formula; space group; case; method; remark; result
LaFe2Ge2; I4/mmm; under uniaxial strain of +1.6% in the [100] direction, other dimensions fixed; DFT-PBEsol; without LO-TO splitting; highest-frequency Γ mode without LO–TO splitting 313 1/cm
TlSbTeO6; P312; -; DFT-PBEsol; -; enthalpy of formation -1.16 eV atom⁻¹
BaSrPd2P2; P-3m1; -; DFT-HSE06; -; frequency of the lowest Γ-point optical mode (negative values denote imaginary frequencies) 72.05 1/cm
CClF3; Cmc21; -; BLYP+D3(BJ); -; frequency of the lowest Γ-point optical mode (negative values denote imaginary frequencies) -33.13 1/cm
Zr2Fe2Al; Immm; +3% axial strain in the [100] direction; DFT-HSE06; -; frequency of the lowest Γ-point optical mode (negative values denote imaginary frequencies) 149.7 1/cm
NbCo2B2; Fmmm; -; optB86b-vdW; -; calculated E_gap 0.00 eV
YIn4N5; I-4m2; -; DFT-r2SCAN; without LO-TO splitting; highest-frequency Γ mode without LO–TO splitting 599 1/cm
Ba3La4S9; R3; -; SevenNet-l3i5 (machine-learned potential); without LO-TO splitting; highest-frequency Γ mode without LO–TO splitting 316 1/cm